Calculated properties

Task: estimate the r²SCAN result for Y2SiAlC (P4/mmm) (on the lattice of Y2GaAlC).
Answer: electronic DOS in a window of about ±0.2 eV centered on the Fermi energy 0.459 states/eV per atom

Task: estimate the TM result for Sc₂AsTe (P6₃/mmc) (-3% biaxial strain in the (0001) plane).
Answer: electronic DOS in a window of about ±0.2 eV centered on the Fermi energy 0.500 states/eV per atom, total energy per atom referenced to zero strain 17.56 meV/atom and average in-plane stress (tensile positive) -4.363 GPa

Task: estimate the LDA (VWN) result for Sn₂TiSe₆ (C2/m).
Answer: electronic DOS in a window of about ±0.2 eV centered on the Fermi energy 0.395 states/eV per atom

Task: estimate the HSE result for CaLaZnCu (P3m1).
Answer: electronic DOS in a window of about ±0.2 eV centered on the Fermi energy 0.695 states/eV per atom

Task: estimate the HSE12s result for Sc2Pd2HgAu (Amm2).
Answer: electronic DOS in a window of about ±0.2 eV centered on the Fermi energy 0.403 states/eV per atom

Task: estimate the r2SCAN+rVV10 result for TiN (P6̄m2).
Answer: electronic DOS in a window of about ±0.2 eV centered on the Fermi energy 0.436 states/eV per atom, average vF 2.967 10⁵ m/s, spin polarization ratio near the Fermi energy 39.62 % and largest local spin magnetic moment μ_spin 0.528 μ_B

Task: estimate the DFT-LDA result for Ta₂CN (P3m1).
Answer: electronic DOS in a window of about ±0.2 eV centered on the Fermi energy 0.579 states/eV per atom and average vF 3.605 10⁵ m/s

Task: estimate the r²SCAN result for ZrTiAg (P4/mmm) (on the lattice of ZrTiCu).
Answer: electronic DOS in a window of about ±0.2 eV centered on the Fermi energy 0.495 states/eV per atom, direction-averaged Drude plasma frequency 3.298 eV, unscreened plasma energy in the basal plane 3.407 eV, Drude plasma frequency for light polarized along c 3.068 eV, directionally averaged resistivity–mean free path product 19.31 10⁻¹⁶ Ω m² and ρλ figure of merit for basal-plane transport 18.10 10⁻¹⁶ Ω m²

Task: estimate the OFR2 result for SiS (Cmc2₁) (+3% biaxial strain in the (010) plane).
Answer: electronic DOS in a window of about ±0.2 eV centered on the Fermi energy 0.031 states/eV per atom

Task: estimate the r²SCAN result for TaMoSi₂As₂ (P4mm).
Answer: electronic DOS in a window of about ±0.2 eV centered on the Fermi energy 0.335 states/eV per atom, direction-averaged Drude plasma frequency 3.364 eV, unscreened plasma energy in the basal plane 3.505 eV, Drude plasma frequency for light polarized along c 3.061 eV, directionally averaged resistivity–mean free path product 21.47 10⁻¹⁶ Ω m² and ρλ figure of merit for basal-plane transport 18.98 10⁻¹⁶ Ω m²

Task: estimate the SOGGA result for Cu5SbTe2 (I4/mmm) (on the lattice of Ni5SbTe2).
Answer: electronic DOS in a window of about ±0.2 eV centered on the Fermi energy 0.335 states/eV per atom

Q: What does r²SCAN give for Au2Al (P-62m)?
A: The electronic DOS in a window of about ±0.2 eV centered on the Fermi energy is 0.320 states/eV per atom.

Q: What does r²SCAN give for YZrZn₄ (F4̄3m) (on the lattice of YZrAl4)?
A: The electronic DOS in a window of about ±0.2 eV centered on the Fermi energy is 1.190 states/eV per atom.

Q: What does HISS give for Ti₄N (Cmmm)?
A: The electronic DOS in a window of about ±0.2 eV centered on the Fermi energy is 0.261 states/eV per atom.

Q: What does DFT-LDA give for W₄NiGaC₂ (P6̄m2) (remark: doubtful: the average over energy may be far from the value at the Fermi level itself, and can even change the other way)?
A: The electronic DOS in a window of about ±0.2 eV centered on the Fermi energy is 0.657 states/eV per atom.

Q: What does PBEsol+U give for Ti₆C (Cmmm)?
A: The electronic DOS in a window of about ±0.2 eV centered on the Fermi energy is 0.780 states/eV per atom.

Task: estimate the HSE result for ZrHfGe₂Sb₂ (P4mm) (on the lattice of ZrNbGe2Sb2).
Answer: electronic DOS in a window of about ±0.2 eV centered on the Fermi energy 0.271 states/eV per atom

Task: estimate the GGA-PBEsol result for inverse Heusler Mn₂FeAl (remark: doubtful).
Answer: electronic DOS in a window of about ±0.2 eV centered on the Fermi energy 1.169 states/eV per atom, average vF 1.125 10⁵ m/s, spin polarization ratio near the Fermi energy 91.35 %, Voigt–Reuss–Hill shear modulus 81.22 GPa, Young's modulus E in the Hill approximation 211.0 GPa and single-crystal elastic constant C11 234.3 GPa

Q: What does r²SCAN give for RhPd (P3m1)?
A: The electronic DOS in a window of about ±0.2 eV centered on the Fermi energy is 1.673 states/eV per atom, the average vF is 2.793 10⁵ m/s, the direction-averaged Drude plasma frequency is 5.966 eV, the unscreened plasma energy in the basal plane is 6.469 eV, the Drude plasma frequency for light polarized along c is 4.806 eV and the directionally averaged resistivity–mean free path product is 6.151 10⁻¹⁶ Ω m².

Task: estimate the LDA+SOC result for YCu₂Al₃ (P6/mmm).
Answer: electronic DOS in a window of about ±0.2 eV centered on the Fermi energy 0.266 states/eV per atom

Task: estimate the r2SCAN+SOC result for Ta₃Ru₄Cu (Pmmm) (+1.5% uniaxial strain along [001]).
Answer: electronic DOS in a window of about ±0.2 eV centered on the Fermi energy 0.297 states/eV per atom, total energy per atom referenced to zero strain 2.649 meV/atom and uniaxial stress (+ tensile, − compressive) 3.836 GPa

Task: estimate the HSE result for Sc₄InAl (P6̄m2).
Answer: electronic DOS in a window of about ±0.2 eV centered on the Fermi energy 0.967 states/eV per atom

Task: estimate the GGA-PBEsol result for VHfCN (I4̄m2) (on the lattice of TiHfCN).
Answer: electronic DOS in a window of about ±0.2 eV centered on the Fermi energy 0.457 states/eV per atom

Task: estimate the HSE12+SOC result for BaLaCu₂Ge₂ (P3̄m1).
Answer: electronic DOS in a window of about ±0.2 eV centered on the Fermi energy 0.325 states/eV per atom

Q: What does GGA-PBEsol give for full-Heusler TiRu₂Al?
A: The electronic DOS in a window of about ±0.2 eV centered on the Fermi energy is 0.911 states/eV per atom, the average vF is 3.430 10⁵ m/s, the direction-averaged Drude plasma frequency is 4.916 eV and the directionally averaged resistivity–mean free path product is 7.978 10⁻¹⁶ Ω m².

Task: estimate the r²SCAN result for CaMn₂Si₂N (I4/mmm) (remark: not the ground state).
Answer: electronic DOS in a window of about ±0.2 eV centered on the Fermi energy 0.516 states/eV per atom, spin polarization ratio near the Fermi energy -42.75 % and largest local spin magnetic moment μ_spin 2.586 μ_B

Q: What does GGA-PBEsol give for Ti₃TaIn₂ (P4/mmm) (at 7.5 GPa)?
A: The electronic DOS in a window of about ±0.2 eV centered on the Fermi energy is 0.668 states/eV per atom.

Q: What does r²SCAN give for Zr₂N (I4₁/amd)?
A: The electronic DOS in a window of about ±0.2 eV centered on the Fermi energy is 0.400 states/eV per atom.

Task: estimate the mBEEF result for B5N3Sb2 (Imm2).
Answer: electronic DOS in a window of about ±0.2 eV centered on the Fermi energy 0.136 states/eV per atom

Q: What does GGA-PBEsol give for PtRhCuAl₃ (Pmm2) (on the lattice of PtAgCuAl3)?
A: The electronic DOS in a window of about ±0.2 eV centered on the Fermi energy is 0.480 states/eV per atom, the direction-averaged Drude plasma frequency is 4.828 eV and the directionally averaged resistivity–mean free path product is 12.49 10⁻¹⁶ Ω m².

Q: What does DFT-LDA give for ScHfAl (P4/nmm) (on the lattice of ScHfSn)?
A: The electronic DOS in a window of about ±0.2 eV centered on the Fermi energy is 0.989 states/eV per atom.

Q: What does OFR2 give for Ta₂TiGeSi₅ (C2)?
A: The electronic DOS in a window of about ±0.2 eV centered on the Fermi energy is 0.248 states/eV per atom.